DFT results

crystal; system; method; remark; nuclear quadrupole coupling constant C_Q of ⁶⁷Zn [MHz]; asymmetry parameter of the nuclear quadrupole interaction
a-InGaZnO4 obtained at a quenching rate of 270 K ps⁻¹; "Zn atom (bonded to 4 O; 3.58 Å from the defect) at interstitial H (charge -1; as H on metal; nearest metals Zn at 1.6 Å, In at 2.1 Å, Ga at 2.3 Å, Ga at 2.9 Å and Ga at 3.0 Å)"; DFT (r2SCAN); "such values missed their lab check; a learned potential made the glass; usually not the lowest form at this charge"; 19.2; 0.62